Simulation summary

We ran r2SCAN+rVV10 on RuCp2 adsorbed on Si(111), with one Cl on each top Si atom (coverage 0.87 × 10¹⁴ cm⁻², molecular state) (remark: the gap nearly closes, so it's sensitive to the cell and method) and found that its nearest nonbonded approach of adsorbate Ru to surface Cl is 3.90 Å.

We ran GGA-PBEsol on O at an interstitial site (Oᵢ) in diamond-cubic Ge [Fd3̄m] (at the measured lattice, charge 0, C1 but nearly C2 symmetry, local vibrational mode: the highest of 2, an asymmetric Ge-O-Ge stretch) and found that its harmonic vibrational frequency (64-site supercell, single k-point) is 795 cm-1.

We ran B2GP-PLYP-D3(BJ)//ωB97X-D3(BJ) on the gas-phase dissociative electron attachment e⁻ + ZrF(NMe2)2 → ZrF(NMe2) + NMe2⁻ (remark: not checked against measurements; a ground state's spin is unsure) and found that its thermochemical threshold at 0 K is 3.71 eV.

When the gas-phase dissociative electron attachment e⁻ + In(OMe)3 → In(OMe)2 + OCH3⁻ is calculated with CCSD(T)//ωB97X-D3(BJ) (remark: not checked against measurements), the thermochemical threshold at 0 K is 1.43 eV.

When the reactant complex of the gas-phase reaction WCl5 + cyclo[NHSiH2NHSiH2] → W(cyclo[NSiH2NHSiH2])Cl4 + HCl (doublet; second reactant: a molecular model of a silazane ring of two Si; surface modeled: silicon nitride) is calculated with ωB97X-D3(BJ), the distance between the H and Cl atoms that become bonded in the reaction is 2.56 Å and the H-Cl MBO (bond formed on reaction) is 0.00.

When the loss of H⁺ and H₂O from [Zn(NO₃)(H₂O)₅]⁺ to give [Zn(NO₃)(OH)(H₂O)₃] in water (ligand, in any protonation state: nitrate) is calculated with ωB97M-V/C-PCM//B3LYP-D4 with no outer waters and a literature proton hydration energy (remark: the same calculation in ωB97M-V/SMD missed its lab check), the −log₁₀ K_a (T = 25 °C) is 6.1.

We ran r2SCAN+rVV10 on the reaction Ru(tmm)(CO)3 → Ru(tmm)(CO)2* + CO* (Ru(tmm)(CO)3 = tricarbonyl(trimethylenemethane)ruthenium) at a full inhibitor layer of ethanethiol (bound by EtSH → C2H5S* + ½ H2; 6.3 per nm²), less one molecule per cell, on Ru(0001) (clean surface) (1.57 nm² periodic slab model) (remark: the inhibitors move aside, over an unknown barrier) and found that its QTAIM charge of the reacting C atom at the transition state is 0.76 e.

When the complex formed by an O monovacancy and H at an interstitial site (V_O–Hᵢ) in rhombohedral LaAlO₃ (q = +1, point group C2) is calculated with PBEsol at r2SCAN's lattice (remark: the H fills the vacancy), the H–Al separation averaged over 2 neighbours of the defect's hydrogen atom (80-site supercell, single-k-point sampling) is 2.003 Å.

We ran LDA on Hf₀.₅Zr₀.₅O₂:Ba (Pca2₁, 3.12% cation-site substitution, 1.56% of O sites vacant for charge balance) ((001) film, -1% biaxial strain, Zr₁₆Hf₁₅BaO₆₃ SQS cell, single domain, axis 1 = long axis, axis 3 ∥ P (fluorite reference)) (remark: not checked against measurements) and found that its out-of-plane d33,f of a substrate-clamped film is -3.85 pm/V.

We ran HSE06 on r2SCAN geometries on SiGe (F-43m) with C on 3.12% of the Ge sites (7.3×10²⁰ cm⁻³) (ordered alloy, periodic array of neutral dopants, at the undoped r2SCAN lattice, no spin-orbit coupling) (remark: not checked against measurements) and found that its doped-to-undoped conduction band velocity ratio at the filling level for one electron per dopant, corrected for supercell band folding is 0.96, its Bloch character of the unfolded conduction band at the filling level for one electron per dopant atom is 82 %, its C-projected weight of the conduction band at the E_F expected for one electron per dopant is 2.3 % and its pre-doping CB weight on the replaced atom at E_F for 1 e⁻ per dopant is 1.7 %.

When an In atom (bonded to 5 O; 3.79 Å from the defect) at interstitial H (charge -1; as H on metal; nearest metals In at 1.8 Å, In at 1.9 Å, In at 2.8 Å, In at 2.9 Å and In at 3.5 Å) in amorphous form of In₂O₃ is calculated with HSE06 on r2SCAN geometries (remark: such values missed their lab check, which had only other elements; a learned potential made the glass; usually not the lowest form at this charge), the nuclear quadrupole interaction constant C_Q(¹¹⁵In) is 98 MHz.

We ran r2SCAN-D4//ωB97X-D3(BJ) on the gas-phase dissociative electron attachment e⁻ + InMeBr2 → InBr2 + CH3⁻ (remark: not checked against measurements) and found that its thermochemical threshold at 0 K is 2.46 eV.

We ran HSE06 on r2SCAN geometries on a Zn atom (neighbours O at 1.87, 1.87 and 2.08 Å; nearest metal Zn at 2.92 Å; 2.12 Å from the defect) at an O vacancy (charge +1; the missing O was bonded to 1 Ga and 2 Zn; nearest metals Ga at 1.8 Å, Zn at 2.1 Å, Zn at 2.1 Å, Zn at 3.2 Å and Zn at 3.5 Å) in a-InGaZnO₄ obtained at a quenching rate of 3 K ps⁻¹ (remark: not checked against measurements; a learned potential made the glass; the isotropic part lacks core polarization; this form is never the stable one in HSE06) and found that its a_iso(⁶⁷Zn) is -2.5 MHz, its principal ⁶⁷Zn HFCC (smallest in magnitude) is -1.9 MHz, its intermediate-magnitude principal component of the zinc-67 hyperfine interaction is 2.4 MHz and its principal value of A(⁶⁷Zn) with the largest magnitude is -7.9 MHz.

We ran HSE06 on r2SCAN geometries on a Ga atom (bonded to 4 O at 1.80 to 1.88 Å) (the lower in coupling of 2 such) in amorphous In-Ga-Zn oxide (In:Ga:Zn = 10:1:1) (defect-free, quenched sample 4) (remark: such values missed their lab check; a learned potential made the glass) and found that its C_Q (e²qQ/h) of ⁷¹Ga is -14.7 MHz.

We ran PBE0-D3(BJ) on r2SCAN+rVV10 geometries on the reaction Si-N + HF → Si-F + H-N of one molecule with one Si-N bond in amorphous Si₄O₅N₂ network (at one Si–N–Si linkage of 142°, 1.62 Å breaking bond selected for a low-energy saddle point, target Si bonded to 3 N and 1 O, leaving N to 2 Si) (remark: a learned potential made the glass; the highest of 3 saddles; the attacked bond doesn't fully break; a higher saddle may lie on the way) and found that its calculated zone-center band gap of the transition-state supercell is 6.43 eV.

When gaseous TiEtCl (name: chloro(ethyl)titanium) is calculated with ωB97M-V//ωB97X-D3(BJ) (remark: the singlet is spin-contaminated, so the true gap is probably about twice this), the singlet–triplet splitting ΔE_ST (singlet minus triplet, no ZPE) is 0.32 eV.